DFT results

At the HSE06+D3 level, AlGa3S4Br4 [Cm, #8] shows an average distance from the Br site to its first coordination shell of 2.263 Å. At the r2SCAN+D3(BJ) level, C22Br14 [C2/m, #12] shows an average distance from the Br site to its first coordination shell of 1.875 Å.